Computed values

With DFT-PBEsol, we obtain for In$_{4}$Bi (space group P$\bar{3}$m1, trigonal) ([1$\bar{1}$00] axis strained uniaxially by +1.6%) a volume of 27.0 Å³ per atom.
With hybrid DFT (HSE06), we obtain for CaCrMnP$_{2}$ (space group I$\bar{4}$m2, tetragonal) (+3% biaxial (100) strain at constant perpendicular cell length) a density of states within about 0.2 eV of the Fermi level of 0.319 states/eV per atom, a spin polarisation near the Fermi level of 27.94 %, a largest spin moment on one atom of 3.927 μB, an energy relative to the unstrained cell of 9.960 meV/atom and a mean in-plane stress, positive in tension of 2.871 GPa.
With DFT-PBEsol, we obtain for Mo$_{2}$PtRh (space group P4/mmm, tetragonal) a resistivity at 300 K of 13.9 μΩ cm.
With DFT-PBEsol, we obtain for Au$_{2}$AgNiIn$_{2}$ (space group C2, monoclinic) ((010) plane strained biaxially by +2%) a lowest optical phonon at the zone centre (negative if imaginary) of 33.64 cm⁻¹.